Computed values

r2SCAN molecular dynamics predicts that one impact of a neutral 6.8 eV Xe atom on bare Pt(111) (incident at 45° from the normal, on a line that passes 0.44 Å from Pt at the top and 1.89 Å from Pt at the top, slab at 0 K, depths below the host's highest atom, negative above it) (remark: one trajectory, not a mean) has a distance from the projectile to the nearest atom at 130.1 fs of 2.21 Å, a distance from the projectile to the nearest atom at 136.1 fs of 2.21 Å, a distance from the projectile to the nearest atom at 194.8 fs of 3.22 Å, a distance from the projectile to the nearest atom at 222.9 fs of 3.67 Å, a distance from the projectile to the nearest atom at 251 fs of 3.96 Å and a distance from the projectile to the nearest atom at 307.3 fs of 4.65 Å.
r2SCAN molecular dynamics predicts that one impact of a neutral 14 eV Ar atom on graphite(0001) (incident at 60° from the normal, on a line that passes 1.74 Å from C at the top and 1.03 Å from C at the top, slab at 0 K, depths below the host's highest atom, negative above it) (remark: one trajectory, not a mean) has a distance from the projectile to the nearest atom at 1.3 fs of 3.48 Å, a distance from the projectile to the nearest atom at 9.2 fs of 3.27 Å, a distance from the projectile to the nearest atom at 17.1 fs of 3.04 Å, a distance from the projectile to the nearest atom at 25.1 fs of 2.61 Å, a distance from the projectile to the nearest atom at 33.3 fs of 2.27 Å and a distance from the projectile to the nearest atom at 41.9 fs of 2.26 Å.
r2SCAN molecular dynamics predicts that one impact of a neutral 50 eV Ar atom on Cl-terminated Si(100)-(2×1) (one Cl per dimer atom) (incident at 75° from the normal, on a line that passes 1.52 Å from Cl 1.9 Å above the top and 0.90 Å from Cl 1.9 Å above the top, slab at 0 K, depths below the host's highest atom, negative above it) (remark: one trajectory, not a mean) has a distance from the projectile to the nearest atom at 25.9 fs of 2.74 Å, a distance from the projectile to the nearest atom at 30.1 fs of 2.71 Å, a distance from the projectile to the nearest atom at 51.1 fs of 2.27 Å, a distance from the projectile to the nearest atom at 58 fs of 1.85 Å, a distance from the projectile to the nearest atom at 68.8 fs of 2.61 Å and a distance from the projectile to the nearest atom at 96.5 fs of 3.33 Å.
r2SCAN molecular dynamics gives one impact of a neutral 50 eV Ar atom on adsorbate-free W(110) (incident at 90° to the surface plane, undeflected path 0.87 and 0.84 Å from W atoms at the top and 2.1 Å below it, respectively, target temperature 0 K, depth increasing inward from the highest host atom) (remark: one trajectory, not a mean) a distance from the projectile to the nearest atom at 24 fs of 1.47 Å, a distance from the projectile to the nearest atom at 30.2 fs of 1.80 Å, a distance from the projectile to the nearest atom at 44.3 fs of 2.02 Å, a distance from the projectile to the nearest atom at 56.2 fs of 3.13 Å, a distance from the projectile to the nearest atom at 62 fs of 3.46 Å and a distance from the projectile to the nearest atom at 73.5 fs of 4.33 Å.
r2SCAN molecular dynamics gives one impact of a neutral 25 eV Ar atom on bare Si0.5Ge0.5(100), with buckled dimers (p(2×2)) (incident along the normal, aimed at a point 0.1 Å from the highest Si atom, on a line that passes 0.10 Å from Si 0.9 Å below the top and 1.97 Å from Ge 3.1 Å below the top, slab at 0 K, depths below the host's highest atom, negative above it) (remark: one trajectory, not a mean) a distance from the projectile to the nearest atom at 1.2 fs of 3.87 Å, a distance from the projectile to the nearest atom at 7.1 fs of 3.29 Å, a distance from the projectile to the nearest atom at 13 fs of 2.64 Å, a distance from the projectile to the nearest atom at 19.1 fs of 2.01 Å, a distance from the projectile to the nearest atom at 26 fs of 1.51 Å and a distance from the projectile to the nearest atom at 27.5 fs of 1.51 Å.
r2SCAN molecular dynamics gives one impact of a neutral 15 eV Ar atom on bare Mo(110) (incident along the normal, on a line that passes 0.87 Å from Mo at the top and 0.84 Å from Mo 2.1 Å below the top, slab at 0 K, depths below the host's highest atom, negative above it) (remark: one trajectory, not a mean) a distance from the projectile to the nearest atom at 49.4 fs of 2.16 Å, a distance from the projectile to the nearest atom at 63.6 fs of 2.31 Å, a distance from the projectile to the nearest atom at 76.3 fs of 2.60 Å, a distance from the projectile to the nearest atom at 88.3 fs of 3.05 Å, a distance from the projectile to the nearest atom at 111.8 fs of 4.00 Å and a distance from the projectile to the nearest atom at 123.4 fs of 4.37 Å.
r2SCAN molecular dynamics gives one impact of a neutral 5 eV H atom on single-layer MoS2 (incident along the normal, aimed at a point 0.1 Å from the highest Mo atom, on a line that passes 1.77 Å from S at the top and 1.80 Å from S at the top, slab at 0 K, depths below the host's highest atom, negative above it) (remark: one trajectory, not a mean) a distance from the projectile to the nearest atom at 12.3 fs of 1.46 Å, a distance from the projectile to the nearest atom at 14.5 fs of 1.70 Å, a distance from the projectile to the nearest atom at 16.6 fs of 1.90 Å, a distance from the projectile to the nearest atom at 18.7 fs of 2.26 Å, a distance from the projectile to the nearest atom at 20.8 fs of 2.71 Å and a distance from the projectile to the nearest atom at 22.9 fs of 3.22 Å.
r2SCAN molecular dynamics predicts that one impact of a neutral 15 eV Ar atom on rearranged form of amorphous SiO2 with F (incident along the normal, aimed at a point 0.1 Å from the highest Si atom, on a line that passes 0.89 Å from F 0.8 Å above the top and 0.10 Å from Si 0.4 Å below the top, slab at 0 K, depths below the host's highest atom, negative above it) (remark: one trajectory, not a mean; a learned potential made the glass) has a distance from the projectile to the nearest atom at 1.3 fs of 3.26 Å, a distance from the projectile to the nearest atom at 8.9 fs of 2.64 Å, a distance from the projectile to the nearest atom at 16.7 fs of 2.07 Å, a distance from the projectile to the nearest atom at 25.5 fs of 1.80 Å, a distance from the projectile to the nearest atom at 39.3 fs of 2.06 Å and a distance from the projectile to the nearest atom at 65.9 fs of 2.42 Å.
r2SCAN molecular dynamics gives one impact of a neutral 25 eV Ar atom on chlorinated monoclinic HfO2(-111), with 2.3 terminal Cl and 6.9 bridging Cl per nm² (perpendicular impact on a slab at 0 K, lateral offsets of 0.48 Å from Cl lying 1.1 Å above the uppermost host atom and 1.72 Å from Hf lying 0.6 Å below it, depth positive below that atom) (remark: one trajectory, not a mean) a distance from the projectile to the nearest atom at 50 fs of 2.54 Å, a distance from the projectile to the nearest atom at 92.8 fs of 2.86 Å, a distance from the projectile to the nearest atom at 175.4 fs of 2.71 Å, a distance from the projectile to the nearest atom at 250.4 fs of 2.86 Å, a distance from the projectile to the nearest atom at 303.7 fs of 3.03 Å and a distance from the projectile to the nearest atom at 348.7 fs of 3.95 Å.
r2SCAN molecular dynamics predicts that one impact of a neutral 75 eV Ar atom on bare Cu(111) (incident along the normal, aimed at a point 0.1 Å from the highest Cu atom, on a line that passes 0.10 Å from Cu at the top and 1.36 Å from Cu 2.1 Å below the top, slab at 0 K, depths below the host's highest atom, negative above it) (remark: the pseudopotentials make the closest collision's repulsion too high; one trajectory, not a mean) has a distance from the projectile to the nearest atom at 24.4 fs of 2.16 Å, a distance from the projectile to the nearest atom at 35.3 fs of 2.67 Å, a distance from the projectile to the nearest atom at 46.5 fs of 2.96 Å, a distance from the projectile to the nearest atom at 58.3 fs of 3.38 Å, a distance from the projectile to the nearest atom at 69 fs of 3.84 Å and a distance from the projectile to the nearest atom at 80 fs of 4.35 Å.
r2SCAN molecular dynamics predicts that one impact of a neutral 25 eV Ar atom on restructured a-Si3N4 with NH2 and NH (incident along the normal, aimed at a point 0.1 Å from the middle of the widest gap between the top atoms, on a line that passes 1.87 Å from H 2.1 Å below the top and 0.54 Å from N 3.1 Å below the top, slab at 0 K, depths below the host's highest atom, negative above it) (remark: one trajectory, not a mean; a learned potential made the glass) has a distance from the projectile to the nearest atom at 1.2 fs of 3.29 Å, a distance from the projectile to the nearest atom at 7.1 fs of 2.78 Å, a distance from the projectile to the nearest atom at 13 fs of 2.34 Å, a distance from the projectile to the nearest atom at 19.2 fs of 1.94 Å, a distance from the projectile to the nearest atom at 24.8 fs of 1.72 Å and a distance from the projectile to the nearest atom at 27.8 fs of 1.79 Å.